First-principles data

ferroelectric orthorhombic hafnium oxide, silicon-silicon pair (Si_Hf–Si_Hf), charge +1, spin 1/2, about C1 symmetry, nucleus: O with 1 Si at 1.65 Å and 2 Hf at 2.17 to 2.31 Å, 2.53 Å from the atom with the most spin
functional: HSE
remark: a lower, rearranged state exists; the electron may be partly the host's own
Fermi contact hyperfine coupling a_iso of ¹⁷O: -17.4 MHz
electron–nuclear dipolar coupling constant T for ¹⁷O (A∥ = A_iso + 2T): -11.2 MHz
¹⁷O NQCC: -4.47 MHz
quadrupolar asymmetry parameter ηQ: 0.37
net spin within the atom's Voronoi cell: 0.062 electrons
PAW-sphere s spin population of the atom: 0.003 electrons